DFT results

Rh$_{0.5}$Pd$_{0.5}$Te [#194], random solid solution
functional: DFT-r2SCAN
formation energy from the elements: -0.3 eV/atom

LaP$_{0.511}$Sb$_{0.489}$ [#225], random solid solution
functional: r2SCAN+rVV10
formation energy from the elements: -1.6 eV/atom

monoclinic Na$_{3}$Tm$_{2}$InSe$_{6}$ [#12]
functional: r2SCAN+rVV10
formation energy from the elements: -1.6 eV/atom

PdGe0.25Si0.75 [Pnma], random alloy
functional: DFT-r2SCAN
formation energy from the elements: -0.5 eV/atom

trigonal NiPt$_{2}$O$_{6}$ [#162]
functional: DFT-r2SCAN
formation energy from the elements: -0.6 eV/atom

Cu2SiS3 [Cmc21]
functional: DFT-r2SCAN
formation energy from the elements: -0.5 eV/atom

ScAl7N8 [Cm]
functional: DFT-r2SCAN
formation energy from the elements: -1.6 eV/atom

monoclinic BaFeTeO$_{6}$ [#5]
functional: DFT-r2SCAN
formation energy from the elements: -1.8 eV/atom

monoclinic ordered RuTe$_{1.5}$Se$_{0.5}$ [#6]
functional: r2SCAN+rVV10
formation energy from the elements: -0.3 eV/atom

monoclinic Ca$_{2}$CuGe$_{2}$ [#12]
functional: DFT-r2SCAN
formation energy from the elements: -0.6 eV/atom

CaFe$_{3}$CuAl$_{8}$ [#139], random solid solution
functional: DFT-r2SCAN
formation energy from the elements: -0.3 eV/atom

tetragonal Zr$_{2}$N [#136]
functional: DFT-r2SCAN
formation energy from the elements: -1.4 eV/atom